Simulation summary

At the PET-OMat-S+D3(BJ) (machine-learned potential) level, tetragonal Cd5Se4Te (#119) (remark: without LO-TO splitting) shows a highest phonon wavenumber at q = 0 (without LO–TO splitting) of 191 cm⁻¹.

At the SevenNet-l3i5 (machine-learned potential) level, tetragonal Hf2NaO6Sc (#121) (remark: without LO-TO splitting) shows a highest phonon wavenumber at q = 0 (without LO–TO splitting) of 818 cm⁻¹.

At the GGA-PBEsol level, rock salt niobium mononitride (in the unit cell of HfN) (remark: without LO-TO splitting) shows a highest phonon wavenumber at q = 0 (without LO–TO splitting) of 308 cm⁻¹.

At the LDA level, CdI2-type magnesium bromide (under biaxial strain of +0.5% in the (0001) plane) (remark: doubtful; without LO-TO splitting) shows a highest phonon wavenumber at q = 0 (without LO–TO splitting) of 313 cm⁻¹.